Formula & Space group & System & Method & Remark & Result \\
\hline
Au2Sn3 & P63/mmc & neutral Au vacancy, 40-atom cell, Sn-rich & DFT (r2SCAN) & - & defect formation energy 0.48 eV \\
Mg$_4$Au$_2$Sn & #166 & point defect $\mathrm{Mg_{Au}}^{0}$, simulation box of 28 atoms & optB88-vdW & - & density of states within about 0.4 eV of the Fermi level 0.321 states/eV per atom \\
K2LiScCl6 & I4/m & Tl substituting for K, 1 in 10 & SCAN+rVV10 & - & calculated widest gap near the Fermi level 4.354 eV; calculated gap between filled and empty levels 4.354 eV \\
Mg6RhAg & I4/mmm & neutral Ag vacancy, 72-atom cell, from the pure elements & r2SCAN+D3(BJ) & - & defect formation energy 0.51 eV \\
HfZrAg & #129 & point defect $\mathrm{Pb_{Ag}}$, 1 out of 8 & BEEF-vdW & - & density of states within about 0.4 eV of the Fermi level 0.908 states/eV per atom \\
In2AlF6 & C2/m & (010) surface, 7.2 Å film & SG4 & - & density of states within about 0.2 eV of the Fermi level 0.059 states/eV per atom \\
beta-bismuth monoiodide & - & point defect $\mathrm{v_{I}}^{0}$ (site 2 of 2), in the bismuth-rich limit, using a cell of 24 atoms & DFT (r2SCAN) & doubtful: it includes the strain energy of another functional's geometry & defect formation energy 1.06 eV \\
MgSnCoF$_6$ & #149 & (11-20) slab, film thickness 10.6 Å & hybrid DFT (HSE06) & - & mean distance to the nearest neighbour 2.006 Å; distance between the film's outermost nuclei 9.845 Å; shortest distance between two atoms 1.918 Å \\
cubic Laves phase PuAl$_2$ & - & point defect $\mathrm{La_{Pu}}$, 1 out of 16 & DFT (PBEsol) & - & substitution energy 0.09 eV \\
PbC$_4$O$_4$ (lead squarate) & #141 & point defect $\mathrm{v_{C}}^{0}$ (2-fold site), vs. pure elements, 36 atoms/cell & rev-vdW-DF2 & doubtful: it includes the strain energy of another functional's geometry & defect formation energy 1.83 eV \\
TiTaRu6 & P4/mmm & Ni substituting for Ru (next to 8 Ru and 4 Ti), 1 in 24 & DFT (PBEsol) & - & substitution energy -0.01 eV \\
ordered Cs$_{0.2}$Rb$_{0.8}$Br & #71 & - & PET-MAD-S 1.6 (machine-learned potential) & - & bulk modulus 12 GPa \\
YNi$_2$CuGa$_4$ & #166 & (10-10) slab, film thickness 5.8 Å & N12 & - & density of states within about 0.2 eV of the Fermi level 0.441 states/eV per atom \\
Sb$_6$S$_4$Te$_5$ & - & sheet & DFT (r2SCAN) & doubtful & electron affinity 4.36 eV \\
rhombohedral lanthanum gallate & - & point defect $\mathrm{P_{O}}$, with 4.17% phosphorus & hybrid DFT (HSE06) & doubtful & calculated gap between filled and empty levels 1.222 eV \\
YScPd$_2$Ga$_2$ & #164 & (10-10) slab, film thickness 11.4 Å & DFT (r2SCAN) & - & mean distance to the nearest neighbour 2.661 Å; distance between the film's outermost nuclei 10.18 Å; shortest distance between two atoms 2.467 Å \\
Sc$_5$ZrAu$_4$ & #123 & - & SOGGA & doubtful: it includes the strain energy of another functional's geometry & energy of formation -0.62 eV per atom \\
Hf$_8$InGaC$_4$Te$_2$ & #44 & - & N12 & doubtful: it includes the strain energy of another functional's geometry & energy of mixing from Hf4GaC2Te and Hf4InC2Te in the P-6m2 structure 5.779 meV/atom \\
Cu$_2$GeS$_3$ (copper germanium sulfide) & #44 & point defect $\mathrm{As_{S}}$ (next to 3 Cu and 1 Ge), 1 out of 15 & DFT (LDA) & - & density of states within about 0.4 eV of the Fermi level 0.214 states/eV per atom \\
RuCuAl$_2$ & #225 & (110) slab, film thickness 10.5 Å & DFT (LDA) & - & density of states within about 0.2 eV of the Fermi level 0.418 states/eV per atom \\
Ba$_2$Si (dibarium silicide) & #62 & (001) slab, film thickness 14.9 Å & DFT (r2SCAN) & - & electron affinity 1.78 eV \\
Bi$_2$In$_3$SbTe$_9$ & #8 & - & rVV10 & - & energy of formation -0.21 eV per atom \\
NbRuNiAl & #216 & - & SG4 & - & elastic constant C44 98.85 GPa; Poisson's ratio (Hill average) 0.415 \\
Sc$_3$Hf$_9$Al$_{22}$Ga$_2$ & #1 & intermediate pair & DFT (PBEsol) & - & density of states within about 0.4 eV of the Fermi level 0.367 states/eV per atom \\
Li17CoO18 & Cm & close pair & Hartree-Fock & - & net spin moment of the cell 4 μB; largest spin moment on one atom 2.008 μB \\
Ag2Cr2O7 & C2/m & V substituting for Cr, 1 in 6 & RS-DDH & - & calculated widest gap near the Fermi level 1.197 eV; calculated gap between filled and empty levels 0.000 eV \\
CaNiPd3Ga6 & P-6m2 & - & DFT (r2SCAN) & - & density of states within about 0.4 eV of the Fermi level 0.338 states/eV per atom; elastic constant C11 142.3 GPa; elastic constant C12 96.28 GPa; elastic constant C13 99.68 GPa; elastic constant C33 149.7 GPa; elastic constant C44 45.20 GPa \\
Cu$_4$ZrS$_4$ & #121 & - & DFT (PBEsol) & doubtful & mean electron mass 0.52 electron masses \\
Fe9Se8 & Fm-3m & - & hybrid DFT (HSE06) & doubtful & net moment 1.36 μB per atom \\
RbYIn$_2$I$_6$ & #146 & point defect $\mathrm{v_{I}}^{0}$ (2-fold site), simulation box of 30 atoms & r2SCANh & - & calculated widest gap near the Fermi level 1.730 eV; calculated gap between filled and empty levels 1.163 eV; net spin moment of the cell 1 μB; largest spin moment on one atom 0.134 μB \\
TaWSi$_4$ & #12 & point defect $\mathrm{B_{i}}^{0}$, vs. pure elements, 36 atoms/cell & BLYP & doubtful: it includes the strain energy of another functional's geometry & defect formation energy 1.25 eV \\
SrW$_4$O$_{12}$ & #229 & point defect $\mathrm{v_{W}}^{0}$, vs. pure elements, 34 atoms/cell & DFT (PBEsol) & - & defect formation energy 12.84 eV \\